Task: estimate the RPBE//r2SCAN+rVV10 result for the reaction AlCl3 → AlCl2* + Cl* (dissociative adsorption) on bare wurtzite ZnO(10-10) (1.34 nm² cell) (remark: not checked against measurements).
Answer: pre-reaction adsorption energy (negative = energetically favorable) -2.14 eV, reaction energy ΔE_r with respect to the isolated reactants -2.27 eV and reaction energy referenced to the separated reactants, for the most favourable site found -2.47 eV

Q: What does HSE06-D3(BJ)//r2SCAN+rVV10 give for the etch step Br2(g) → Br and Br, at the surface (Br2 breaking its Br-Br bond) on bare hexagonal La2O3(0001) (1.20 nm² cell) (remark: not checked against measurements)?
A: The energy of adsorption before reaction (negative = favourable) is -1.28 eV and the ΔE_rxn from isolated reactants to product is -1.28 eV.

Q: What does RPBE//r2SCAN+rVV10 give for the reaction Si-H* + TaF5 → Si-TaF4* + HF (ligand exchange on a hydrogen-ended surface) on Si(100)-(2×1), with one H on each dimer atom (1.18 nm² cell) (remark: not checked against measurements)?
A: The pre-reaction adsorption energy (negative = energetically favorable) is 0.28 eV, the reaction energy from separated reactants to separated products is 1.51 eV, the net energy change for adsorption plus surface reaction, starting from separated reactants and excluding product desorption is 1.56 eV and the gaseous product desorption energy is -0.05 eV.

Q: What does r2SCAN+rVV10 give for the reaction NH3 → NH2* + H* (dissociative adsorption) on bare Cu(110) (1.08 nm² cell) (remark: not checked against measurements)?
A: The ΔE_ads before reaction (negative if bound) is -1.02 eV, the energy of reaction, from isolated reactants to product is -0.75 eV and the energy of the product at the best site found, relative to the separated reactants is -0.98 eV.

Task: estimate the r2SCAN+rVV10 result for the etch step *TiF2 + HCl(g) → *TiF2-Cl + H (on 1 O) (HCl splitting its H-Cl bond) on fluorinated anatase TiO2 (101) surface, F coverage 5.2 nm⁻² terminal and 5.2 nm⁻² bridging (1.16 nm² cell) (remark: not checked against measurements).
Answer: energy of adsorption before reaction (negative = favourable) -0.20 eV, ΔE_rxn from isolated reactants to product 1.04 eV and energy change for the same dissociation from isolated reactants to the lowest-energy product found, in any bonding arrangement 0.72 eV

Task: estimate the rev-vdW-DF2//r2SCAN+rVV10 result for the reaction C2H2(g) → C2H2* (addition to dangling bonds; one C atom bonds to each site) at two top atoms that face each other across a trough (bare Ge and bare Ge) on otherwise H-terminated Ge(110) (1.36 nm² cell) (remark: not checked against measurements).
Answer: ΔE_ads before reaction (negative if bound) -0.31 eV and energy of reaction, from isolated reactants to product -2.54 eV

Task: estimate the HSE06-D3(BJ)//r2SCAN+rVV10 result for the reaction N-H* + GeF4 → N-GeF3* + HF (first ligand exchange) on β-Si3N4(0001) with 6.0 NH2 and 6.0 NH per nm² (1.50 nm² cell) (remark: not checked against measurements).
Answer: pre-reaction adsorption energy (negative = energetically favorable) -1.42 eV, reaction energy from separated reactants to separated products -0.49 eV, net energy change for adsorption plus surface reaction, starting from separated reactants and excluding product desorption -0.70 eV and gaseous product desorption energy 0.21 eV

Task: estimate the HSE06-D3(BJ)//r2SCAN+rVV10 result for the reaction O-H* + Sn(OMe)4 → O-Sn(OMe)3* + MeOH (first ligand exchange) on α-cristobalite SiO2(101) with 4.9 single silanols per nm² (1.63 nm² cell) (remark: not checked against measurements).
Answer: pre-reaction adsorption energy (negative = energetically favorable) -1.59 eV, reaction energy from separated reactants to separated products -1.02 eV, ΔE from infinitely separated reactants to infinitely separated products for the best of the sites tested -1.20 eV, net energy change for adsorption plus surface reaction, starting from separated reactants and excluding product desorption -1.70 eV and gaseous product desorption energy 0.69 eV